First-principles data

Compound & Space group & Case & Method & Remark & Result \\
\hline
amorphous InGaZnO_x (In/Ga/Zn molar ratio 2/1/1) & - & O atom (neighbours In at 2.10 Å (which has 6 O), In at 2.15 Å (5 O), In at 2.19 Å (4 O), In at 2.25 Å (5 O)), quenched sample no. 7, free of defects, convolved with a 1 eV broadening function, energies calibrated on the observed peak of ZnO & r2SCAN with half a core hole & not checked against measurements; a learned potential made the glass & oxygen K-edge photoabsorption cross section at peak 1 of 3 1.08 Mb; X-ray absorption cross-section σ at the 2nd of 3 O K-edge peaks 0.97 Mb; absolute height of the 3rd of 3 oxygen K-edge absorption peaks 0.45 Mb \\
NiSi2 & Fm-3m, No. 225 & neutral Si monovacancy (VSi) & PBEsol on r2SCAN geometries & not checked against measurements & formation energy referenced to bulk Si 0.71 eV \\
bond scission of adsorbed PFO that gives PO* and F* on cobalt (0001) & - & - & r2SCAN+rVV10//rev-vdW-DF2 & the same calculation in rev-vdW-DF2 missed its lab check & transition-state energy relative to the adsorbed reactant 0.84 eV \\
Si(100)-(2×1):Br (one Br on each dimer atom) with 1.7 Br per nm² replaced by F & - & reaction Br(surface) + HF(g) → F(surface) + HBr(g), cell area 1.18 nm² & HSE06//r2SCAN+rVV10 & r2SCAN+rVV10 missed its lab check on metals & average reaction energy from zero to this coverage -0.23 eV; avg. reaction energy, initial coverage 0.8 nm⁻², final coverage as stated -0.23 eV \\